compound & symmetry & method & remark & alloy formation enthalpy from the P2/m parent compounds Bi2Sb2STe5 and Bi2In2STe5 [meV per atom] \\
\hline
Bi2InSbSTe5 & Pm, #6 & mBEEF & doubtful: it includes the strain energy of another functional's geometry & -9.937 \\